Computed values

Q: What does r2SCAN give for As at infinite dilution in TaHfN<sub>2</sub> (space group No. 57)?
A: The solution energy of As on the N site is 3.42 eV, the solution energy of As on the N site at saturation is 4.31 eV and the volume change per As atom substituting for N is 15.1 Å3.